Sc4IrCuZn2 (space group R-3m) by PET-MAD-S 1.6 (machine-learned potential) → atomic volume 17.5 Å3/atom
YSc2InN4 (space group I4/mmm) by PBE → atomic volume 12.9 Å3/atom